DFT results

crystal, space group, system, functional, result
Sc2AuAl3, P63/mmc, "(10-10) surface plane, 13.9 Å thick", PET-OMAD-S (machine-learned potential), surface energy γ 1.39 J/m²
CaZrO3, Cmcm, "(010) surface, 15.5 Å film", HSE06, ionisation energy 3.81 eV
Hg3STe2, I-4m2, -, PET-OMat-S (machine-learned potential), polycrystalline shear modulus in the Voigt-Reuss-Hill approximation 12.53 GPa; Young's modulus (Voigt–Reuss–Hill average) 33.71 GPa; stiffness matrix element C11 59.16 GPa; stiffness matrix element C12 19.09 GPa; stiffness matrix element C13 31.80 GPa; stiffness matrix element C33 44.20 GPa
Nb3As2P, Imm2, "(010) surface, 5.1 Å film", PBEsol, calculated Eg 0.00 eV
boron monoselenide, Fmm2, "two-dimensional (2D) nanosheet, 1 ML", rVV10, electron affinity 3.12 eV
L12 Pt3Ag, Pm-3m, "Ga substituting for Pt, 3.7% Ga", r2SCAN, unit cell dimension a 3.966 Å; mean distance between the dopant and its 12 nearest neighbours 2.782 Å; change in average atomic volume -0.169 %
NiAu2, C2/m, "(001) surface plane, 6.7 Å thick", PBEsol, work function φ 5.09 eV
TiAu2Zn2, Cmcm, "(010) surface plane, 8.6 Å thick", PET-OMAD-S (machine-learned potential), surface energy γ 1.20 J/m²